Simulation summary

| Compound | Space group | Functional | Remark | Formation energy per atom [eV/atom] |
|---|---|---|---|---|
| La3YO6 | #6 | GGA-PBEsol | - | -3.5 |
| NbV3O8 | #21 | LDA | - | -2.8 |
| Sr2HfRuO6 | #87 | LDA | doubtful: it includes the strain energy of another functional's geometry | -3.0 |
| YRe2SiC | #63 | PW91 | doubtful: it includes the strain energy of another functional's geometry | -0.5 |